Computed values

According to LDA on r²SCAN+rVV10 geometries, a Pca2_1 ZrO2 (001) slab in vacuum (6 cation layers) (polar axis [001], coverage of 4 H2O per 27 Å² on each face, with 1 H⁺ per 27 Å² shifted from the positive face to the negative face) (remark: not checked against measurements) has a surface energy σ (mean of both faces, relative to the crystal and free H2O at 0 K) of -1.76 J/m^2, a formation energy relative to monoclinic P21/c bulk and gas-phase H2O at 0 K of -447.8 meV per cation and an E_rel of the parent crystal (reference: bulk monoclinic P21/c) of 40.1 meV per cation.
At the one-shot HSE06 on r²SCAN+rVV10 orbitals and geometries level, a vacuum-separated HfO2 (-111) slab containing 3 cation layers and constructed from the monoclinic structure (space group P21/c) (O → 2 F substitution, 4 per 44 Å² on each side) (remark: not checked against measurements) shows a surface energy σ (mean of both faces, relative to the crystal and free HF and H2O at 0 K) of -0.94 J/m^2, a formation energy relative to bulk monoclinic P21/c and gas-phase HF and H2O at 0 K of -424.6 meV per cation, an E(products) − E(reactants) per O replaced by 2 F when the clean slab reacts with HF and liberates H2O of -1.407 eV and an ionization energy shift with respect to the bare film (referenced to the bulk band edge, average of both faces) of 2.60 eV.
According to r²SCAN on r²SCAN+rVV10 geometries, a vacuum-separated Hf0.5Zr0.5O2 (001) slab containing 2 cation layers and constructed from the monoclinic structure (space group P21/c) (alternating planes of hafnium and zirconium, uptake of 2 H2O per 27 Å² cell on each face) (remark: the same calculation in r2SCAN+rVV10 missed its lab check) has a surface energy σ (mean of both faces, relative to the crystal and free H2O at 0 K) of -0.07 J/m^2 and an energy of adsorption on the initially bare film, per H2O (negative when energetically favoured) of -1.636 eV.